Compound, Case, Functional, Remark, Result
freestanding (110)-oriented rutile TiO₂ (P42/mnm) film 6 cation layers thick, "p(2×1), clean surfaces, 1 Ge on Ti sites per 38 Å², dopants one cation layer below the surface", one-shot HSE06 on r²SCAN+rVV10 orbitals and geometries, not checked against measurements; the k-mesh can miss a band edge, ionisation energy (face near the dopants) 8.29 eV; ionisation energy (far face) 8.32 eV
adsorbed Pt monomer on Ta(110) stretched biaxially by 1.5%, -, r²SCAN+rVV10, -, distance to the nearest Ta atom (at the easiest hop's saddle) 2.48 Å; height above the clean surface's outermost atom (at the easiest hop's saddle) 1.90 Å; Bader charge (at the easiest hop's saddle) -1.03 e; magnitude of its Hirshfeld spin moment (at the easiest hop's saddle) 0.00 μB